compound; symmetry; case; theory; remark; result
a free-standing (010) film of 6 cation layers cut from polar orthorhombic (Pca21) Hf0.5Zr0.5O2; -; polar axis c, Hf and Zr in alternate planes, with 1 × (O replaced by NH) on each face per 27 Å² cell; one-shot HSE06 on r2SCAN+rVV10 orbitals and geometries; "this method missed its lab check; sensitive to the arrangement of H; the k-mesh can miss a band edge"; "bulk-based ionization potential (IP) of the surface with higher E_vac 7.65 eV; bulk-based ionization potential (IP) of the surface with lower E_vac 7.62 eV"
W; Im-3m; interstitial B at the coherent twin boundary on (112); PBEsol on r2SCAN geometries; "not checked against measurements; may not be converged with the cell's size"; E_seg at the most favorable fault site, negative for attraction to the fault -1.626 eV
non-crystalline Si₃N₄ with 4.3 surface NH₂ and 4.3 surface NH per square nanometer; -; "reaction Ru(tmm)(CO)3 → Ru(tmm)(CO)2* + CO (Ru(tmm)(CO)3 = tricarbonyl(trimethylenemethane)ruthenium) at a full inhibitor layer of acetylacetone (enol) (bound by Hacac + NH2* → C5H7O2* + NH3; 3.4 per nm²), less one molecule per cell,, slab cell with a surface area of 1.16 nm²"; ωB97M-V//r2SCAN+rVV10; "not checked against measurements; from a constrained structure, not a true saddle; its edge-sharing tetrahedra may be unusually reactive; one patch of a glass that a learned potential made; the slab has a lower form"; "apparent activation energy relative to the separated reactants 0.98 eV; activation energy E_a referenced to the adsorbed state 1.69 eV; transition-state energy difference between the inhibited and uninhibited surfaces (inhibited − uninhibited, each at its best site) 0.13 eV"
gaseous WH2Cl; -; name: chlorodihydridotungsten; binary-encounter-Bethe (BEB) theory on Hartree-Fock orbitals with an ωB97M-V threshold; "not checked against measurements; Hartree-Fock's electronic state may differ from DFT's"; "rate coefficient for ionization by electron impact (Maxwell–Boltzmann distribution, k_BT_e = 2 eV) 2.8e-16 m³/s; rate coefficient for ionization by electron impact (Maxwell–Boltzmann distribution, k_BT_e = 3 eV) 2.2e-15 m³/s; rate coefficient for ionization by electron impact (Maxwell–Boltzmann distribution, k_BT_e = 5 eV) 1.4e-14 m³/s; rate coefficient for ionization by electron impact (Maxwell–Boltzmann distribution, k_BT_e = 10 eV) 7e-14 m³/s"
freestanding (-101)-oriented monoclinic ZrO₂ (P21/c) thin film with a thickness of 8 cation layers; -; 3 O adsorbed as peroxide per 35 Å² cell on each surface; r2SCAN+rVV10; "not checked against measurements; rough"; energy of an S = 1 state with respect to the S = 0 state 3.3 eV
process HNCO(g) + e⁻ → NCO(g) + H⁺(g) + 2e⁻; -; parent molecule: isocyanic acid; PBE0-D3(BJ)//ωB97X-D3(BJ); -; E_th (thermochemical, 0 K) 18.29 eV
amorphous In-Ga-Zn oxide (In:Ga:Zn = 1:3:2); -; "Zn atom (bonded to 3 O; to 4 O without the defect; 3.48 Å from the defect) at interstitial H (charge -1; as a hydroxyl; nearest metals Ga at 2.4 Å, Ga at 2.5 Å, Ga at 2.5 Å, Ga at 2.7 Å and In at 3.3 Å)"; LAK on r2SCAN geometries; "such values missed their lab check; a learned potential made the glass; it may ionize in a larger cell; metals trap two of the electrons, and in HSE06 such forms are almost never as stable as charge +1"; ⁶⁷Zn quadrupolar coupling constant C_Q 43.8 MHz
gas-phase dissociation AsH(iPr) → AsH + iPr; -; -; r2SCAN-D4//ωB97X-D3(BJ); not checked against measurements; 0 K bond dissociation energy 2.12 eV